According to EAM (force field), tetragonal FeCoNi<sub>8</sub> intermetallic (P4/m, #83) has a B<sub>0</sub> of 172 GPa. According to DFT-PBEsol, tetragonal Sc<sub>2</sub>Au<sub>3</sub>Ag intermetallic (P4mm, #99) has a B<sub>0</sub> of 129 GPa. At the DFT-PBEsol level, rhombohedral tantalum niobium vanadium carbide Ta<sub>2</sub>Nb<sub>2</sub>V<sub>3</sub>C<sub>7</sub> (R-3m, #166) shows a B<sub>0</sub> of 323 GPa. At the PET-OMat-S (machine-learned potential) level, rhombohedral Ga<sub>2</sub>Al<sub>2</sub>N<sub>3</sub>P (R3m, #160) shows a B<sub>0</sub> of 136 GPa. At the hybrid DFT (HSE06) level, tetragonal MgYAgAu intermetallic (I4/mmm, #139) shows a B<sub>0</sub> of 72 GPa. At the PET-OMAD-S (machine-learned potential) level, Ca4MgAg (P4/mmm) shows a B<sub>0</sub> of 24 GPa. At the MACE-MPA-0 (machine-learned potential) level, trigonal Ta<sub>2</sub>Mo<sub>2</sub>CN (P-3m1, #164) shows a B<sub>0</sub> of 280 GPa. In experiments on NbC (NaCl type, Fm-3m), the bulk modulus is 311 GPa. At the SevenNet-0 (machine-learned potential) level, NbC (Amm2) shows a B<sub>0</sub> of 245 GPa. According to DFT-PBEsol, tetragonal Zr<sub>2</sub>TiGa<sub>2</sub> intermetallic (P4/mbm, #127) has a B<sub>0</sub> of 123 GPa. At the DFT-PBEsol level, Mg3ZnN (Pm-3m) shows a B<sub>0</sub> of 75 GPa. At the PET-MAD-S 1.6 (machine-learned potential) level, monoclinic indium hafnium zirconium nitride InHf<sub>3</sub>Zr<sub>2</sub>N<sub>4</sub> (Cm, #8) shows a B<sub>0</sub> of 172 GPa. According to MACE-MPA-0 (machine-learned potential), monoclinic Ti<sub>8</sub>MnWCo<sub>2</sub> intermetallic (C2/m, #12) has a B<sub>0</sub> of 147 GPa.